Calculated properties

Crystal & System & Theory & Remark & Result \\
\hline
the aqueous cleavage of the Si-O bond of Si(OH)2-O in the ring Si(OH)2O(SiH2O) (a cluster model of strained SiO2) by H2PO4⁻ & 3 further explicit waters, etchant at 1 mol/L, associative path & ωB97M-V/SMD//B3LYP-D4 & this method missed its lab check & gas-phase electronic part of the Gibbs energy barrier at 25 °C 21.8 kJ/mol; continuum solvation part of the Gibbs energy barrier at 25 °C -8.1 kJ/mol; zero-point part of the Gibbs energy barrier at 25 °C -3.2 kJ/mol; thermal enthalpy part of the Gibbs energy barrier at 25 °C -0.4 kJ/mol; entropic (-TΔS) part of the Gibbs energy barrier at 25 °C 0.3 kJ/mol \\
Ca-substituted Pbca Hf$_{0.25}$Zr$_{0.75}$O$_2$ (antipolar orthorhombic), Ca/(all cations) = 6.25%, compensating O vacancy site fraction = 3.12% & relaxed lattice parameters and positions (zero stress), one Zr$_{23}$Hf$_7$Ca$_2$O$_{62}$ SQS, no configurational averaging & HSE06 on r2SCAN+rVV10 geometries & not checked against measurements & theoretical band gap (counting any defect levels) 5.2 eV \\